Simulation summary

amorphous In-Ga-Zn oxide (In:Ga:Zn = 1:1:4), Zn atom (with a share of the trapped electrons; neighbours O at 1.91, 1.92, 1.97 and 2.17 Å; nearest metal Zn at 2.74 Å; 2.82 Å from the defect) at an O vacancy (charge 0; the missing O was bonded to 4 Zn; nearest metals Zn at 1.5 Å, Zn at 1.8 Å, Zn at 1.9 Å, Zn at 2.8 Å and Zn at 3.3 Å); r2SCAN (remark: not checked against measurements; a learned potential made the glass; with the core hole its sign may differ); Zn 1s BE shift (initial state only) vs. mean Zn BE of the defect-free film 0.31 eV; change in the atom's initial-state Zn 1s binding energy on introducing the defect 0.52 eV
a-In–Ga–Zn–O with cation ratio In:Ga:Zn = 1:3:6, Zn atom (bonded to 3 O and 1 H; to 4 O without the defect; 1.88 Å from the defect) at an O vacancy holding one H (charge -1; as H on metal; the missing O was bonded to 1 Ga and 3 Zn; nearest metals Ga at 1.8 Å, Zn at 1.9 Å, Zn at 2.2 Å, Zn at 2.6 Å and Zn at 3.3 Å); r2SCAN (remark: not checked against measurements; a learned potential made the glass; metals trap two of the electrons, and in HSE06 such forms are almost never as stable as charge +1; without the cell's charged background, about 0.2 eV higher per unit of positive charge; with the core hole its sign may differ); Zn 1s BE shift (initial state only) vs. mean Zn BE of the defect-free film 1.00 eV; change in the atom's initial-state Zn 1s binding energy on introducing the defect 0.75 eV
a-GaZnO (Ga:Zn = 2:1), Zn atom (bonded to 4 O; 2.41 Å from the defect) at interstitial H (charge -1; as a hydroxyl; nearest metals Ga at 2.4 Å, Zn at 2.4 Å, Ga at 2.7 Å, Ga at 2.9 Å and Ga at 2.9 Å); r2SCAN (remark: not checked against measurements; a learned potential made the glass; metals trap two of the electrons, and in HSE06 such forms are almost never as stable as charge +1; includes a lasting rearrangement of the glass; without the cell's charged background, about 0.2 eV higher per unit of positive charge; with the core hole its sign may differ); Zn 1s BE shift (initial state only) vs. mean Zn BE of the defect-free film 0.26 eV; change in the atom's initial-state Zn 1s binding energy on introducing the defect 0.55 eV
amorphous InGaZnO4 (cooled at 3 K/ps), Zn atom (bonded to 5 O; 3.44 Å from the defect) at interstitial H (charge +1; as a hydroxyl; nearest metals Zn at 2.3 Å, Ga at 2.4 Å, Zn at 2.4 Å, In at 2.6 Å and Zn at 2.7 Å); r2SCAN (remark: not checked against measurements; a learned potential made the glass; without the cell's charged background, about 0.2 eV higher per unit of positive charge; with the core hole its sign may differ); Zn 1s BE shift (initial state only) vs. mean Zn BE of the defect-free film -0.22 eV; change in the atom's initial-state Zn 1s binding energy on introducing the defect -0.04 eV